{"formula": "Ca3GeSi2O9", "sg": "C2/c", "xc": "HSE06", "calculated least direct gap [eV]": 6.02}
{"formula": "InCa2 (112) surface", "sg": "Pnma", "xc": "PBEsol", "surface energy [J/m2]": 0.72}
{"formula": "ZnNiLa", "sg": "P-62m", "xc": "r2SCAN", "shear modulus [GPa]": 23, "Young's modulus [GPa]": 64}
{"formula": "InSc3S", "sg": "Pnma", "xc": "r2SCAN+rVV10", "elongation of the equilibrium shape": 1.13, "flatness of the equilibrium shape": 1.02, "share of the equilibrium shape on its main form of face [%]": 33, "mean surface energy of the equilibrium shape [J/m²]": 1.30, "formation energy of a 5 nm particle [eV per atom]": -0.932, "sphericity of the equilibrium shape": 0.94}